Computed values

| Crystal | Symmetry | System | Theory | Remark | Result |
|---|---|---|---|---|---|
| ordered Zr0.25Ti0.75Fe | P4/mmm | neutral Ti-on-Zr antisite defect, 32-atom host supercell | r²SCAN+rVV10 | doubtful | DOS near EF (about ±0.4 eV) 0.378 states/eV per atom |
| ZrTiSe4 | P2/m | Cl substituting for Se (next to 1 Ti and 2 Zr), 1 in 16 | GFN1-xTB (tight binding) | doubtful: it relaxed to a cell whose proportions differ from the given one's by over 8% | DOS near EF (about ±0.4 eV) 1.304 states/eV per atom |
| Ca2IrPd3Sn4 | P-4m2 | Sr atom occupying a Ca lattice site, site fraction 1/8 | hybrid DFT (HSE06) | - | DOS near EF (about ±0.4 eV) 0.366 states/eV per atom |
| MgCuP | P63mc | (10-10) surface, 3.4 Å film | r²SCAN+rVV10 | doubtful | work function Φ 4.1 eV |
| HfTaSe2Te2 | C2/m | freestanding sheet, 1-layer | r²SCAN+D3(BJ)-ATM | doubtful | DOS near EF (about ±0.2 eV) 0.478 states/eV per atom |
| BaLaPt8B2 | P6/mmm | neutral missing B atom, 36-atom simulation cell, with respect to the elemental phases | DFT (r2SCAN) | - | formation energy E_f 1.0 eV |
| ordered W0.125Mo0.875 | R-3m | Mn atom occupying a Mo lattice site (site 1 of 3), site fraction 1/28 | DFT (PBEsol) | - | ΔE_sub 0.5 eV |
| ZrMo2 Laves phase | - | Nb atom occupying a Zr lattice site, site fraction 1/8 | OFR2 | - | DOS near EF (about ±0.4 eV) 0.617 states/eV per atom |
| Sc3IrGa2Al3 | - | (10-10) film, about 12 Å thick (on the ordered crystal's own axes), with Sn for the outermost Ga | DFT (r2SCAN) | - | calculated E_gap 0.0 eV |
| Ti2Pt3 | Cmcm | - | DFT (r2SCAN) | - | average volume per atom 16 Å³/atom |
| L21 MnFe2Al | - | Ni atom occupying a Mn lattice site, site fraction 1/8 | SevenNet-l3i5 (machine-learned potential) | not the ground state | ΔE_sub 0.5 eV |
| ordered Cs2PbCl2I0.5Br1.5 | Amm2 | - | LAK | - | hole effective mass mh* harmonically averaged over directions 0.522 m0 |
| Cu8P | I4/mmm | neutral missing Cu atom (next to 11 Cu and 1 P), 27-atom host supercell | vdW-DF | - | DOS near EF (about ±0.4 eV) 0.314 states/eV per atom |
| Ir2Ni4GaSi | P-4m2 | Sb atom occupying a Si lattice site, site fraction 1/4 | DFT (r2SCAN) | - | DOS near EF (about ±0.4 eV) 0.758 states/eV per atom; spin polarization ratio near the Fermi energy -48.76 %; total spin moment ms of the cell 9.747 μ_B; largest atomic spin magnetic moment 0.767 μ_B |
| infinite-layer LaNiO2 | - | Sn atom occupying a Ni lattice site, site fraction 1/8 | r²SCAN+rVV10 | - | DOS near EF (about ±0.4 eV) 0.131 states/eV per atom; spin polarization ratio near the Fermi energy -12.74 %; total spin moment ms of the cell 1.929 μ_B; largest atomic spin magnetic moment 1.146 μ_B |
| Ta2MoS5Se | - | neutral Se vacancy in a sheet, 36-atom cell | GAM | doubtful | work function Φ 5.4 eV |
| ordered W0.5Mo0.5S1.5Te0.5 | Pm | freestanding sheet, 1-layer | evGW0@r²SCAN | - | calculated Eg (direct) 2.501 eV |
| InGa2Al3P6 | C2 | (100) surface plane, t_film = 11.7 Å | hybrid DFT (HSE06) | - | valence band maximum below the vacuum level 6.1 eV |
| Mg2ZnS2Te | Cmc21 | - | DFT (r2SCAN) | - | average volume per atom 25 Å³/atom |
| K2Li2ZrTe4 | C2 | Hf atom occupying a Zr lattice site, site fraction 1/4 | MACE-MPA-0 (machine-learned potential) | - | ΔE_sub 0.1 eV |
| normal spinel magnesium aluminum oxide | - | Lu atom occupying a Mg lattice site, site fraction 1/8 | TASK | doubtful | total spin moment ms of the cell 0.394 μ_B; largest atomic spin magnetic moment 0.030 μ_B |
| SrAuAs | P-6m2 | neutral interstitial As, 36-atom simulation cell, with respect to the elemental phases | DFT (PBEsol) | - | formation energy E_f 1.4 eV |
| ordered MgIn1.5Ga0.5O4 | R-3m | neutral Mg-on-In antisite defect, 56-atom host supercell | DSH | - | calculated largest energy gap near the Fermi level 3.470 eV; total spin moment ms of the cell 1 μ_B; largest atomic spin magnetic moment 0.194 μ_B |
| Ba2SrAl2As4 | C2/m | - | hybrid DFT (HSE06) | - | calculated Eg (direct) 0.879 eV |
| Ni7In3 | C2/m | (100) surface plane, t_film = 6.5 Å | OFR2 | - | DOS near EF (about ±0.2 eV) 1.132 states/eV per atom |
| SrMgAg5 | I-4m2 | (100) surface plane, t_film = 10.8 Å | MS-B86bl | - | DOS near EF (about ±0.2 eV) 0.409 states/eV per atom |
| Ca2Cu3NiAs4 | P-4m2 | - | N12 | - | DOS near EF (about ±0.4 eV) 0.385 states/eV per atom |
| InGaAl4P6 | P3m1 | neutral missing P atom (site 4 of 6), 48-atom host supercell | DFT (r2SCAN) | doubtful: the moment doesn't fit the electron count, so bands are partly filled on this k-mesh | total spin moment ms of the cell 0.778 μ_B; largest atomic spin magnetic moment 0.073 μ_B |
| Sn8Si7C | P1 | neutral missing Si atom (site 3 of 7), 32-atom host supercell | DFT (r2SCAN) | - | average nearest-neighbor outward relaxation at the defect site -0.389 Å; maximum change in position of a host atom 0.691 Å |
| Ti2Co7 | - | (001) film, about 12 Å thick | DFT (r2SCAN) | doubtful | DOS near EF (about ±0.2 eV) 0.985 states/eV per atom; spin polarization ratio near the Fermi energy -44.93 %; largest atomic spin magnetic moment 1.841 μ_B |
| hexagonal uranium disilicide | - | - | PBEsol+SOC | - | calculated E_gap 0.0 eV |
| W6Ag | C2/m | - | DFT (PBEsol) | - | DOS near EF (about ±0.2 eV) 0.547 states/eV per atom; arithmetic mean of the Voigt and Reuss shear moduli 110.1 GPa; polycrystalline Young's modulus (Hill) 293.2 GPa; isotropic Poisson ratio (VRH) 0.331; longitudinal sound velocity vl (polycrystalline) 4.903 km/s; polycrystalline shear wave velocity 2.463 km/s |